| compound | symmetry | case | method | remark | energy relative to the R-3 order with 67% unlike pairs [meV/atom] |
|---|---|---|---|---|---|
| rhombohedral Sc$_{2}$InGaO$_{6}$ | R3 | 33% unlike-species pairs, R3 ordering | B3LYP | doubtful: it includes the strain energy of another functional's geometry | -7.928 |